Computed values

Compound, Symmetry, Case, Functional, Remark, Result
(CH3)2NNH2(ads) → CH3N(CH2)NH2(ads) + H(ads) on Mo(110) at a N(CH3)2 precoverage of 4.5 nm⁻², -, lateral cell area: 1.12 nm², harmonic transition-state theory on RPBE//rev-vdW-DF2, "the barrier may be too high, as the path starts above the reactants' lowest state; the layer rearranges into a higher form than its reference, and a lower one may exist; may be too fast, as any rise to the separated fragments isn't counted", log10 of the unblocked reaction probability per gas-surface encounter at 300 °C (no blocking by the layer) -24.7
SiO2/Si(110) stack, -, Si atom (bonded to 1 O at 1.66 Å and 3 Si at 2.32 to 2.35 Å; 4.3 Å from the defect's centre; 1.1 Å into the Si from the interface) at interstitial H (charge -1; 2.6 Å into the Si from the interface) in a stack, PBEsol ΔSCF on HSE06 geometries, atoms' shifts narrowly missed their lab check; one small model of the interface; the frozen core made Si's shifts 12% too large in test molecules, Si 2p CLS vs. the same atom with the defect absent -0.39 eV; Si 2p initial-state shift referenced to the same atom without the defect -0.38 eV; final-state (screening) contribution to the Si 2p binding energy shift relative to the same atom in the defect-free structure -0.01 eV
beta-gallium oxide, No. 12, "defect pair of an oxygen vacancy and calcium substituting for gallium, charge +3, spin 1, on the Ga site with 4 O at a mean 1.84 Å and the O site with 3 Ga at a mean 1.91 Å, about C1 symmetry, nucleus: Ga with 4 O at 1.81 to 1.91 Å, 1.91 Å from the atom with the most spin, mean of 2 alike", PBEsol on HSE06 geometries, the isotropic part lacks core polarization, Fermi contact term for ⁶⁹Ga -33.6 MHz; dipolar hyperfine coupling T(⁶⁹Ga) (A∥ = A_iso + 2T) -0.62 MHz
beta-silicon nitride, -, "defect pair of an interstitial hydrogen atom and germanium substituting for silicon, net spin moment: 1 μB for charge -2, 0 μB for charge -3, metastable defect configuration for charge -3", HSE06, it has rearranged away from the named sites; one charge is never the lowest (negative U); the pair isn't bound at some charges, mass-weighted displacement ΔQ between charge states -2 and -3 2.19 amu^½ Å; maximum atomic displacement between charge states -2 and -3 0.20 Å
isolated Bi adatom at the B-type step (triangular microfacet) on Zn(0001), -, -, transition-state theory on RPBE with r2SCAN+rVV10's prefactor, "the same calculation in r2SCAN+rVV10 missed its lab check on barriers; the adatom is metastable, as it's lower once it enters or rearranges the surface", per-path rate constant for hopping along the foot of the step at 25 °C 2.8e+06 s⁻¹; per-path rate constant for hopping along the foot of the step at 100 °C 3.8e+07 s⁻¹; per-path rate constant for hopping along the foot of the step at 250 °C 7.7e+08 s⁻¹; per-path rate constant for hopping along the foot of the step at 400 °C 4e+09 s⁻¹
F2 adsorption on chlorinated rutile-phase TiO2(110) (2.6 Cl_t and 2.6 Cl_br per nm²), -, "undissociated, 0.87 molecules/nm²", r2SCAN+rVV10, "not checked against measurements; depends on the slab's thickness; at best metastable, as a reacted form is lower in r2SCAN+rVV10", "adsorption energy, defined as E(adsorbate/surface) − E(surface) − E(free adsorbate) -0.33 eV"
4H-silicon carbide, -, "defect pair of sulfur substituting for carbon and oxygen substituting for carbon, most favourable atomic arrangement for each defect charge", HSE06, not checked against measurements, "lowest principal value of the force dipole tensor at defect charge q = +2, Fermi level at the top of the valence band (positive when it dilates the crystal) 2.4 eV; median eigenvalue of Pij for q = +2 and EF = Ev (positive = lattice expansion) 11.6 eV; largest eigenvalue of the defect force-dipole tensor at charge +2, with the Fermi level at the valence band edge (positive when the defect expands the lattice) 31.5 eV"
IGZO, No. 10, "defect pair of an oxygen self-interstitial and aluminum substituting for gallium, row-ordered Ga/Zn, charge state -2, C1 symmetry", HSE06 at r2SCAN's lattice, the structure may be metastable in r2SCAN, mean Al–O distance (defect Al to 3 O neighbours) 1.792 Å; O-Ga bond distance at the defect site 1.855 Å
Cl-capped Ge(111) (Cl:Ge = 1:1 in the top layer) carrying 21.7 adsorbed O per nm², -, "reaction O(g) → O(surface), A = 1.25 nm² per surface cell", r2SCAN+rVV10, "this method missed its lab check on metals; a rebuilt layer, which a real surface needn't reach", average reaction energy from zero to this coverage -5.37 eV
diamond cubic silicon, No. 227, "defect pair of a silicon self-interstitial and substitutional bismuth, charge 0, spin 1/2, about Cs symmetry, nucleus: Si with 3 Si at 2.29 to 2.34 Å and 1 Bi at 2.53 Å, part of the defect, 2.53 Å from the atom with the most spin", DD-PBE0 on HSE06 geometries, -, ∫(ρ↑ − ρ↓) dV over the atom's Voronoi cell 0.007 electrons
"(Ba, Zr) co-substituted perovskite CaTiO3 (1 Ba on Ca sites and 1 Zr on Ti sites per 8 formula units)", -, "single SQS, zero stress, space group P1, pseudocubic axes with a ≤ b ≤ c", r2SCAN+rVV10, not checked against measurements; the perovskite cell's tilts and polarity may come from its cation order, "largest deviation of α, β or γ from 90° 0.2 degrees"
AlSb (F-43m) with Zn on 3.12% of the Al sites (5.4×10²⁰ cm⁻³), -, "periodic array of neutral dopants, at the undoped r2SCAN+rVV10 lattice", r2SCAN, not checked against measurements, Δ(E_VBM − EF) on switching on spin-orbit coupling for the pristine host in the rigid-band approximation (RBA) at the same p-type carrier density 0.132 eV
"SiH2Cl2* → SiH2Cl* + Cl* on F-precovered, Si-terminated TaSi2(10-12) (15.7 F/nm²)", -, lateral cell area: 1.53 nm², RPBE//rev-vdW-DF2, "the surface itself rearranges; the layer rearranges into a lower form than its reference; it may split as it lands; the layer has a lower arrangement that the search missed; counts from the reactant's rearranged layer; the top may be too high, as its layer is in a higher form than the reactant's; the search may have missed a lower arrangement of the layer; may include a further rebuilding of the surface; the reactant is unbound in this method, so this means little", "intrinsic activation energy of the surface step, from the adsorbed reactant 3.76 eV"
zinc-blende GaP, F-43m, "interstitial Ni, in the lowest form on its migration path", HSE06, not checked against measurements, "algebraically smallest eigenvalue of Pij, the elastic dipole tensor, in the 0 charge state (positive if the crystal expands) 2.6 eV; middle principal value of the elastic dipole tensor Pij at q = 0 (positive = expands the crystal) 2.6 eV; highest principal component of the elastic dipole tensor, P_max (charge state 0, positive for expansion of the host) 4.4 eV"
ZB gallium arsenide, -, "rhodium substituting for gallium, μ_tot(q = 0) = 2 μB, μ_tot(q = -1) = 3 μB", DD-r2SCAN, the spin is unsure; such values missed their lab check, free-to-bound emission linewidth at 0 K (electron capture in charge state 0) 0.11 eV
rutile TiO2 with 1 In for Ti and 1 P for Ti in 16 formula units, -, "lowest arrangement found, stress-free, space group Cm, the ideal rutile cell's axes a ≤ b", PBEsol on r2SCAN+rVV10 geometries, not checked against measurements, average BEC of Ti along a 5.89 e; average Born effective charge of Ti along the b axis 5.89 e; mean Z*cc(Ti) 7.40 e; average BEC of P along a 5.52 e; average Born effective charge of P along the b axis 5.52 e; mean Z*cc(P) 5.53 e